Computed values

TASK on r²SCAN geometries predicts that In2O3 (Ia-3) doped on In sites at an atomic ratio Se/(Se + In) = 6.25% (1.9×10²¹ cm⁻³) (periodically repeated neutral dopants, site with 6 O neighbors and point symmetry 1, r2SCAN lattice constants of the pristine host, no SOC) (remark: not checked against measurements; another form is close in energy, and other methods may prefer it) has a mean energy of the Se p level in the conduction band (above the valence band edge) of 5.91 eV, a bottom of the Se p level in the conduction band (above the valence band edge) of 5.29 eV, a top of the Se p level in the conduction band (above the valence band edge) of 6.73 eV, a filling of the Se p level in the conduction band of 0.0 % and a share on Se of the Se p level in the conduction band of 31 %.